rhombohedral Ru3Sr4O12(0001) surface in R-3 was studied in r²SCAN, where its adsorption energy of whole H2 in r2SCAN equals -0.08 eV. hexagonal SnCuLa3S7(10-10) surface in P63 was studied in r²SCAN, where its surface energy equals 0.6 J/m2. Ti2NCl2 MXene was studied in r²SCAN, where its density equals 3.81 g/cm³, its energy above competing phases equals -20 meV/atom, its cohesive energy equals 5.24 eV/atom and its states at Fermi level equals 0.32 per eV per atom. KLaHf2O6 in P21/m was studied in HSE06, where its computed band gap equals 5.2 eV.